Computed values

1. Wadsley–Roth Nb12WO33: r2SCAN meta-GGA average volume per atom 13.9 Å^3/atom
2. chalcopyrite silver thioaluminate [I-42d, tetragonal]: r2SCAN meta-GGA ε∞ (r2SCAN) 5.29
3. PbMg8Hg8Cd15Se32 [P-4, tetragonal], gap: own, wavelength: 589, thickness: 500: r2SCAN meta-GGA computed absorption onset relative to the band gap 0.64 eV, computed EP at the smallest direct gap 0.00 eV, index of refraction n for 589 nm light 2.79, birefringence at a wavelength of 589 nm 0.007
4. Hg2Ru2O7 [Fd-3m], (211) surface: r2SCAN+rVV10 electron work function 6.04 eV
5. Hf15OsGe16 [Cm]: DFT (PBEsol) bulk modulus K 138 GPa
6. Fe3Co4Ga [P4/mmm, tetragonal]: r2SCAN meta-GGA average formation energy E_f for a vacancy set 1.82 eV
7. Rb2LiVO4 [Cmc21, orthorhombic]: HSE06 hybrid DFT computed minimum direct energy gap 5.68 eV
8. ZrNi4In [F-43m, cubic]: DFT (PBEsol) elastic shear modulus 75 GPa, E-modulus 198 GPa
9. barium nitridoborate [P212121, orthorhombic], (101)-oriented surface: r2SCAN+rVV10 surface formation energy 0.81 J/m^2
10. CsCl-type ScPd: r2SCAN+rVV10 bulk modulus K 126 GPa
11. Hf2Zr2C3 [P4/mmm, tetragonal]: r2SCAN meta-GGA net magnetic moment μ 0.00 μB/atom
12. pyrite-type platinum diantimonide: r2SCAN+rVV10 bulk modulus K 123 GPa